Simulation summary

Crystal & Symmetry & Method & Remark & Bulk modulus [GPa] \\
\hline
ScIrPtSn & I-4m2 & DFT (PBEsol) & - & 186 \\
TiWAl & P63/mmc, no. 194 & PET-MAD-S 1.6 (machine-learned potential) & - & 164 \\
ZrPtZnIn & F-43m, no. 216 & DFT (PBEsol) & - & 144 \\
ordered RuAl0.5Ga0.5 & P4/mmm, no. 123 & PET-OMat-S (machine-learned potential) & - & 197 \\
BaLa2Ag & P4mm, no. 99 & PET-MAD-S 1.6 (machine-learned potential) & - & 24 \\
Ag2ZnGa & I-4m2, no. 119 & DFT (PBEsol) & - & 100 \\
MoIrPt & I4mm, no. 107 & PET-OMAD-S (machine-learned potential) & - & 288 \\
NbCr3 & Immm & DFT (PBEsol) & - & 242 \\
GeSi3C3Sn & Pm, no. 6 & DFT (PBEsol) & - & 144 \\
MnPd5 & Cmmm, no. 65 & MACE-MPA-0 (machine-learned potential) & - & 142 \\
Sr2Br3Cl & P-4m2 & r2SCAN meta-GGA & - & 32 \\
Ba2SnPbO6 & Fm-3m, no. 225 & DFT-LDA & - & 137 \\
Cd5SSe3Te & R3m & SevenNet-l3i5 (machine-learned potential) & - & 60 \\
Rb4Au4Se3S & Imm2, no. 44 & PET-OMAD-S (machine-learned potential) & - & 14 \\
TiAgGa2 & P4/mmm, no. 123 & MACE-MPA-0 (machine-learned potential) & - & 104 \\
TaW7 & P4/mmm, no. 123 & GFN1-xTB (tight binding) & - & 322 \\
Fe2Zn2Ge & P-3m1, no. 164 & PET-OMat-S (machine-learned potential) & - & 104 \\
Mg2YSbO6 & R-3, no. 148 & SevenNet-l3i5 (machine-learned potential) & - & 134 \\
ZnSbAs & P3m1 & rev-vdW-DF2 & - & 52 \\
ordered In0.8Al0.2As & I-4m2, no. 119 & PET-OMat-S (machine-learned potential) & - & 52 \\
Sc2AgCu & Cmcm & PET-OMat-S (machine-learned potential) & - & 80 \\
Ta5Mn & P4/mmm, no. 123 & SevenNet-l3i5 (machine-learned potential) & - & 214 \\
CaAl2SnO6 & R3, no. 146 & SevenNet-0 (machine-learned potential) & - & 152 \\
MnPb2 & I4/mcm, no. 140 & HSE06 hybrid DFT & not the ground state & 44 \\